First-principles data

| crystal | case | method | shortest C-Mo distance [Å] | mean Bader charge of the C solute atoms [e] | mean Voronoi volume of the C solute atoms [Å³] |
|---|---|---|---|---|---|
| C at the asymmetric 33.6° grain boundary (-2 -13 5)/(-3 -3 2) (Σ33) in bcc Mo | lowest-energy solute arrangement identified, 1.43 per nm² | r2SCAN | 2.19 | -1.50 | 10.6 |